According to DFT-r2SCAN, Rb3K2LiSb2 (R-3m) has a volume of 39.8 Å³ per atom.